AlH₂F* → AlH₂* + F* on Al/Co-terminated CoAl(110); rev-vdW-DF2 (remark: this method puts whole depositions too far uphill); surface reaction energy ΔE, each adsorbate in its own cell: 1.35 eV